1. Au₃Mg₂ (space group P-3m1), (0001) surface, slab thickness = 5.6 Å: DFT-PBEsol surface energy 0.75 J/m2
2. ordered In₀.₂₅Ga₀.₂₅Al₀.₅P (space group Cm), (0 1 0) surface, slab thickness = 9.9 Å: PBE+D3(BJ) (remark: doubtful: it includes the strain energy of another functional's geometry) surface energy 0.99 J/m2
3. zinc-blende cadmium selenide, (1 1 0) surface, slab thickness = 13.1 Å: DFT (LDA) surface energy 0.49 J/m2
4. AlB2-type vanadium diboride (space group P6/mmm), (11-20) surface, slab thickness = 6.0 Å: MS2 (remark: doubtful: it includes the strain energy of another functional's geometry) surface energy 3.37 J/m2
5. AgAl (space group P-6m2), (11-20) surface, slab thickness = 8.9 Å: DFT-PBE surface energy 0.85 J/m2
6. ordered Cd₀.₅Hg₀.₅Te (space group Pmc2₁), (1 1 0) surface, slab thickness = 4.0 Å: PBEsol+D3(BJ) (remark: doubtful: it includes the strain energy of another functional's geometry) surface energy 0.36 J/m2
7. TiSnSe (space group P3m1), (11-20) surface, 5.0 Å film: MACE-MPA-0 (machine-learned potential) surface energy 0.47 J/m2
8. TiNb₃Ru₆Al₂ (space group P-3m1), (10-10) surface, slab thickness = 7.5 Å: PET-OMat-S (machine-learned potential) surface energy 2.50 J/m2